DFT results

## NiW3(PO4)6 (space group P1)
r²SCAN+U results
theoretical minimum direct band gap: 1.27 eV
theoretical band gap in the presence of spin-orbit coupling: 1.11 eV

## RbNa$_{2}$CuS$_{2}$ (space group #139)
hybrid DFT (HSE06) results
theoretical minimum direct band gap: 3.61 eV
theoretical band gap in the presence of spin-orbit coupling: 3.09 eV

## K$_{2}$LaCeO$_{4}$ (space group #10)
hybrid DFT (HSE06) results
theoretical minimum direct band gap: 2.79 eV

## Ba$_{7}$Nb$_{3}$O$_{15}$ (space group #1)
hybrid DFT (HSE06) results
theoretical minimum direct band gap: 2.30 eV

## Ba2PrRuO6 (space group C2/m)
hybrid DFT (HSE06) results
remark: 4f levels left out
theoretical minimum direct band gap: 2.49 eV

## C10H10Br2CdN2 (space group Pnnm)
r²SCAN+rVV10 results
theoretical minimum direct band gap: 3.55 eV

## TlPd$_{2}$Se$_{3}$ (space group #164)
GW (G0W0@HSE06) results
theoretical minimum direct band gap: 0.88 eV
quasiparticle weight at the valence band maximum: 0.76
quasiparticle renormalization factor Z at the CBM: 0.76
theoretical band gap in the presence of spin-orbit coupling: 0.72 eV
theoretical E$_{g}$^dir (with SOC): 0.82 eV

## Rb2SnF8 (space group C2/m)
hybrid DFT (HSE06) results
theoretical minimum direct band gap: 6.07 eV
theoretical band gap in the presence of spin-orbit coupling: 6.05 eV
theoretical E$_{g}$^dir (with SOC): 6.06 eV

## AgCl$_{3}$ (space group #166)
hybrid DFT (HSE06) results
theoretical minimum direct band gap: 1.70 eV
theoretical band gap in the presence of spin-orbit coupling: 1.69 eV

## BaEuH$_{2}$I$_{2}$ (space group #99)
hybrid DFT (HSE06) results
theoretical minimum direct band gap: 2.92 eV
theoretical band gap in the presence of spin-orbit coupling: 2.57 eV

## VCaSeO6 (space group No. 163)
DFT (r2SCAN) results
theoretical minimum direct band gap: 0.81 eV

## C$_{18}$H$_{10}$F$_{12}$I$_{2}$N$_{2}$ (space group #2)
hybrid DFT (HSE06) results
theoretical minimum direct band gap: 3.52 eV
theoretical band gap in the presence of spin-orbit coupling: 3.52 eV
theoretical E$_{g}$^dir (with SOC): 3.52 eV

## Cd$_{2}$GeS$_{4}$ (space group #121)
hybrid DFT (HSE06) results
theoretical minimum direct band gap: 3.27 eV
theoretical band gap in the presence of spin-orbit coupling: 3.11 eV

## Ca$_{2}$TaWN$_{5}$ (space group #36)
hybrid DFT (HSE06) results
theoretical minimum direct band gap: 2.73 eV
theoretical band gap in the presence of spin-orbit coupling: 2.57 eV
theoretical E$_{g}$^dir (with SOC): 2.71 eV

## disodium disilicate (space group #14)
hybrid DFT (HSE06) results
theoretical minimum direct band gap: 6.38 eV
theoretical band gap in the presence of spin-orbit coupling: 6.38 eV

## Tl$_{2}$Cu$_{2}$Zr$_{3}$S$_{8}$ (space group #12)
hybrid DFT (HSE06) results
theoretical minimum direct band gap: 1.74 eV
theoretical band gap in the presence of spin-orbit coupling: 1.64 eV
theoretical E$_{g}$^dir (with SOC): 1.73 eV

## NH$_{4}$Li$_{2}$Be$_{2}$F$_{7}$ (space group #62)
hybrid DFT (HSE06) results
theoretical minimum direct band gap: 9.62 eV
theoretical band gap in the presence of spin-orbit coupling: 9.62 eV

## Tl$_{3}$PbCd$_{2}$F$_{9}$ (space group #164)
DFT (r2SCAN) results
theoretical minimum direct band gap: 3.53 eV
theoretical band gap in the presence of spin-orbit coupling: 3.32 eV

## Mg2SmH7 (space group No. 92)
GW (G0W0@r²SCAN) results
remark: 4f levels left out
theoretical minimum direct band gap: 4.39 eV
quasiparticle weight at the valence band maximum: 0.78
quasiparticle renormalization factor Z at the CBM: 0.81

## Er$_{2}$Cu$_{2}$O$_{5}$ (space group #33)
hybrid DFT (HSE06) results
remark: 4f levels left out
theoretical minimum direct band gap: 3.65 eV

## EuReH9 (space group Cmcm)
hybrid DFT (HSE06) results
theoretical minimum direct band gap: 2.52 eV
theoretical band gap in the presence of spin-orbit coupling: 2.31 eV

## C$_{10}$H$_{12}$Cl$_{2}$N$_{4}$O$_{2}$Zn (space group #2)
hybrid DFT (HSE06) results
theoretical minimum direct band gap: 4.22 eV
theoretical band gap in the presence of spin-orbit coupling: 4.19 eV

## Rb$_{2}$TaCl$_{6}$ (space group #139)
hybrid DFT (HSE06) results
theoretical minimum direct band gap: 1.37 eV

## MnVF6 (space group P-1)
r²SCAN+U results
theoretical minimum direct band gap: 1.26 eV

## Ce$_{8}$TiS$_{17}$ (space group #12)
hybrid DFT (HSE06) results
theoretical minimum direct band gap: 0.39 eV

## BiZnInF$_{6}$ (space group #149)
hybrid DFT (HSE06) results
theoretical minimum direct band gap: 4.50 eV
theoretical band gap in the presence of spin-orbit coupling: 3.54 eV
theoretical E$_{g}$^dir (with SOC): 3.66 eV

## AgScTe$_{3}$ (space group #11)
hybrid DFT (HSE06) results
theoretical minimum direct band gap: 0.45 eV
theoretical band gap in the presence of spin-orbit coupling: 0.16 eV
theoretical E$_{g}$^dir (with SOC): 0.47 eV

## K$_{2}$MgZr$_{2}$S$_{6}$ (space group #12)
hybrid DFT (HSE06) results
theoretical minimum direct band gap: 2.94 eV
theoretical band gap in the presence of spin-orbit coupling: 2.44 eV

## Cu$_{3}$MnV$_{4}$O$_{14}$ (space group #1)
hybrid DFT (HSE06) results
theoretical minimum direct band gap: 2.10 eV

## Ba$_{2}$LuUO$_{6}$ (space group #225)
hybrid DFT (HSE06) results
theoretical minimum direct band gap: 4.10 eV

## Tl$_{2}$CuCl$_{3}$F (space group #65)
hybrid DFT (HSE06) results
theoretical minimum direct band gap: 2.70 eV
theoretical band gap in the presence of spin-orbit coupling: 2.50 eV

## rubidium pentahydrogen bis(phosphate) (space group #15)
hybrid DFT (HSE06) results
theoretical minimum direct band gap: 7.62 eV
theoretical band gap in the presence of spin-orbit coupling: 7.62 eV